Computed values

TASK run on CsAgF2 (P4/mmm) finished: calculated bandgap energy = 2.18 eV
a photodiode's simulation (drift-diffusion, with HSE06's gap and AMSET on r²SCAN's bands) run on MgZnGe2As4 (P2221) finished: photodiode f_3dB = 33.27 GHz, bandwidth-efficiency product (BEP) = 33.27 GHz, saturation current density J_sat = 3544.9 A/cm², QE at 670 nm = 100 %